- alpha-germanium telluride (R3m, #160): HSE06 computed direct gap Eg^dir 0.96 eV
- tetragonal Y2MgGe2 (P4/mbm, #127): PBEsol net spin moment 0.00 μB per atom
- tetragonal Ba2SrTi2O7 (I4/mmm, #139): DD-RSH-CAM with spin-orbit coupling computed bandgap energy 4.59 eV
- triclinic Ba15Cu8MnO24 (P1, #1): r²SCAN+U formation energy per atom -2.17 eV per atom